Calculated properties

DD-r²SCAN gives the (Vac_{O}–Vac_{O}) defect complex in sapphire (aluminum(III) oxide) (spin state with total moment 0 μB for defect charge 0 and 1 μB for defect charge -1) a configuration-coordinate difference ΔQ between the q = 0 and q = -1 equilibrium geometries of 2.49 amu^½ Å and a largest atomic displacement between the 0 and -1 charge states of 0.29 angstrom.
rev-vdW-DF2 gives the band of the C-O stretch of CO bonded to Ru (one mode per cell) at the reacting site after the step CoCp(CO)2 → Co(C5H5)(CO)* + CO* on bare Ru(0001) (1.0 nm² cell) (remark: the product may have lower forms) a mean length of the bonds involved in the stretch of 1.166 angstrom.
r²SCAN gives Sr on Ga's site in beta-Ga2O3 in C2/m (on the Ga site with 6 O neighbours at a mean 2.00 Å, net spin 1 μB at charge 0 and 0 μB at charge -1) (remark: the same atoms are lower as another defect; the host also self-traps holes; such energies were too low in their lab check) an E_opt (vertical), hole photoionization to the valence band from charge 0 of 1.30 eV.
PBEsol predicts that the band of the wag of SiH2 bonded to two Ge (one mode per cell) at the reacting site before the step SiH2* → Si* + H2(g) (bridging the two atoms of one dimer (Ge and Ge)) on Si(001)-2×1 with the top layer replaced by Ge, H-covered elsewhere (2.4 nm² per periodic cell) has a harmonic wavenumber of 548 cm⁻¹.
PBEsol on r²SCAN geometries gives magnesium diffusing interstitially in moly disilicide (MoSi2) in I4/mmm, No. 139 (remark: not checked against measurements) a barrier to migration parallel to the (001) plane of 1.95 eV and an upper bound on the 3D migration barrier of 3.67 eV.
RPBE//rev-vdW-DF2 gives CHCHC(C)CHCH/HfSi(210) (Si termination, lattice parameters b < c < a) (remark: the same calculation in rev-vdW-DF2 missed its lab check) a reaction energy of formation from gaseous CH4 and gaseous H2 of 9.13 eV.
ωB97M-V//r²SCAN+rVV10 gives TaCl5 adsorbed on an amorphous HfO2 surface carrying 6.7 F per nm² (non-dissociative adsorption, θ = 0.84 nm⁻²) (remark: not checked against measurements; one small patch, and a learned potential made the glass; the surface is metastable, as it has a lower form) an adsorption energy, negative when adsorption is favourable of -2.06 eV.
HSE06 ΔSCF on r²SCAN geometries predicts that an O atom (neighbours Ga at 1.90 Å (which has 4 O), Ga at 1.97 Å (3 O), In at 2.13 Å (5 O), In at 2.24 Å (4 O); 3.14 Å from the defect) at an O vacancy holding one H (charge -1; as H on metal; the missing O was bonded to 1 In and 2 Ga; nearest metals Ga at 2.0 Å, Ga at 2.2 Å, In at 2.3 Å, In at 2.8 Å and In at 3.5 Å) in amorphous In-Ga-O with In:Ga = 1:1 (remark: not checked against measurements; a learned potential made the glass; metals trap two of the electrons, and in HSE06 such forms are almost never as stable as charge +1; includes a lasting rearrangement of the glass; without the cell's charged background, about 0.2 eV higher per unit of positive charge) has an O 1s XPS binding energy shift vs. the mean over O atoms in the defect-free film of 0.89 eV.
detailed balance with unit sticking on optB88-vdW//rev-vdW-DF2 gives HN(CH3)2/NiAl(100) (Al-terminated) (remark: the same calculation in rev-vdW-DF2 missed its lab check on binding energies) a base-10 logarithm of the desorption rate constant in s⁻¹ at 200 °C of 2.6, a base-10 logarithm of the desorption rate constant in s⁻¹ at 300 °C of 5.1 and a base-10 logarithm of the desorption rate constant in s⁻¹ at 400 °C of 6.8.
rev-vdW-DF2 gives the AlH(CH3)2I* → Al(CH3)2I* + H* step on a θ-CuAl2(101) slab with mixed Al/Cu termination (remark: this method puts whole depositions too far uphill; a bond is so stretched that an adsorbate may be little more than its pieces; an adsorbate has partly split) a reaction energy E_rxn, non-interacting separate adsorbates of 0.01 eV.
G0W0@ωB97X-D3(BJ)//ωB97X-D3(BJ) gives gaseous MoCpH(CO)2 (name: dicarbonyl(cyclopentadienyl)hydridomolybdenum) (remark: not checked against measurements; a ground state's spin is unsure) an electron binding energy of occupied level 1, numbered downward from the highest with degenerate levels taken together of 7.4 eV, an electron binding energy of occupied level 2, numbered downward from the highest with degenerate levels taken together of 9.7 eV, an electron binding energy of occupied level 3, numbered downward from the highest with degenerate levels taken together of 10.0 eV, an electron binding energy of occupied level 4, numbered downward from the highest with degenerate levels taken together of 10.5 eV, an electron binding energy of occupied level 5, numbered downward from the highest with degenerate levels taken together of 13.4 eV and an electron binding energy of occupied level 6, numbered downward from the highest with degenerate levels taken together of 13.7 eV.
PBEsol ΔSCF on HSE06+D3(BJ) geometries gives a Si atom (bonded to 4 O at 1.57 to 1.77 Å; 3.4 Å from the defect's centre; 4.5 Å into the amorphous SiO2 from the interface) at an O vacancy (charge +2; 2.7 Å into the amorphous SiO2 from the interface) in a stack of single-layer MoS2 with an amorphous SiO2 overlayer (remark: atoms' shifts narrowly missed their lab check; one small model of the interface; atoms move off their sites; not converged with the cell's size; the frozen core made Si's shifts 12% too large in test molecules) a ΔBE (Si 2p, same atom, with defect minus without) of 1.60 eV, a Si 2p ΔBE, initial-state part (with defect minus without, same atom) of 1.69 eV and a Si 2p chemical shift due to final-state effects, relative to the same atom in the defect-free system of -0.09 eV.
r²SCAN ΔSCF on r²SCAN+rVV10 geometries predicts that a surface Ti atom (bonded to 5 N, and to O of the adsorbate; 0.3 Å above the adsorbate-free surface's top heavy atom) beside intact adsorbed MoOCl4 on bare TiN(100) (coverage 0.86 per nm²) (remark: its lab check passed, but had no case like this; partly dissociated, with a bond stretched by over 18%; may be in another magnetic state; its calibration, in a metal, may not carry over; may include a change of magnetic state) has a Ti 2p3/2 core-level binding energy (CLBE, Fermi-level reference, aligned to one measured peak) of 454.64 eV.
r²SCAN predicts that the (Hf_{Al}–Vac_{N}) defect complex in aluminium nitride (AlN) (spin state with total moment 0 μB for defect charge +2 and 1 μB for defect charge +1) (remark: the pair isn't bound at some charges; from an extrapolated curve; such barriers missed their lab check, and real ones can be far lower) has a classical electron-capture energy barrier from the crossing of the configuration-coordinate curves, initial charge +2 of 1.28 eV.
r²SCAN+rVV10 predicts that the band of the Si-O stretch of OH bonded to Si (mixed with the bend of OH bonded to Si; antisymmetric Si-O stretch of OH bonded to Si; 5 modes per cell) at the reacting site before the step Si-O-H* + HfCl4 → Si-O-HfCl3* + HCl (earlier: SiCl4 binds at O-H and loses Cl as HCl, then H2O replaces the grafted group's Cl with OH, releasing HCl (three times)) on α-cristobalite SiO2(101) with a single-silanol density of 4.9 nm⁻² (1.6 nm² per periodic cell) (remark: such values missed their lab check in r2SCAN+rVV10) has an intensity-weighted mean harmonic frequency of 917 cm⁻¹ and a harmonic wavenumber with deuterium substituted for hydrogen of 925 cm⁻¹.
harmonic transition-state theory on RPBE//rev-vdW-DF2 predicts that hfac ligand transfer from BHOC(CF3)(CHC(CF3)(O))* to the Rh(100) surface to give BH* (hfac: hexafluoroacetylacetonate) (remark: further bonds break past the saddle) has a log10 of the forward rate constant in s⁻¹ at 200 °C of 5.0, a log10 of the forward rate constant in s⁻¹ at 300 °C of 6.4, a log10 of the forward rate constant in s⁻¹ at 400 °C of 7.3 and a log10 of the reverse rate constant in s⁻¹ at 300 °C, per site at unit coverages of 2.2.